[LDA] ordered GaAs0.8Sb0.2 (space group Cm), neutral interstitial gallium, 30-atom supercell: maximum host-atom displacement = 0.149 Å
[PBE] ordered ScTa0.5Nb0.5O4 (space group P2), neutral interstitial copper, 24-atom supercell: maximum host-atom displacement = 0.183 Å
[PBE+D3(BJ)] 1T-NbS2 (space group P-3m1), neutral S interstitial, under +1% of biaxial strain in the (0001) plane, 27-atom cell: maximum host-atom displacement = 0.378 Å
[PBE] YScSi2O7 (space group C2), neutral oxygen vacancy (site 2 of 4), 33-atom supercell: maximum host-atom displacement = 0.195 Å
[PBE] SnGeSi10 (space group P1), neutral Li interstitial, 24-atom cell: maximum host-atom displacement = 0.097 Å
[PBE] trigonal Te (space group P3121), neutral F interstitial, 27-atom cell: maximum host-atom displacement = 0.319 Å
[PBE] ordered In0.5Ga0.5P0.5Sb0.5 (space group R3m), neutral interstitial hydrogen, 28-atom supercell: maximum host-atom displacement = 0.834 Å
[PBEsol] LaFeSi (space group P4/nmm), neutral interstitial lanthanum, 24-atom supercell: maximum host-atom displacement = 0.366 Å
[PBEsol] ordered In0.625Al0.375P0.25Sb0.75 (space group Pm), neutral interstitial fluorine, 32-atom supercell: maximum host-atom displacement = 0.197 Å
[PBE] B1 HfN, neutral interstitial nitrogen, 32-atom supercell: maximum host-atom displacement = 0.327 Å
[PBE] NbAs2 (space group C2/m), neutral interstitial niobium, 36-atom supercell: maximum host-atom displacement = 0.398 Å
[r²SCAN] CdP2 (space group Pna21), neutral P vacancy (site 1 of 2), 24-atom cell: maximum host-atom displacement = 0.353 Å
[PBEsol] Lu2NbVO8 (space group I-4), neutral Li interstitial, 24-atom cell: maximum host-atom displacement = 0.170 Å
[PBEsol] Ta4ZnSiC2 (space group P-6m2), neutral interstitial nitrogen, 32-atom supercell: maximum host-atom displacement = 0.149 Å
[PBE] ordered Hf0.75Ti0.25O2 (space group I-42m), neutral oxygen vacancy (4-fold site), 24-atom supercell: maximum host-atom displacement = 0.188 Å
[PBEsol] fcc Pd, neutral interstitial carbon, 27-atom supercell: maximum host-atom displacement = 0.053 Å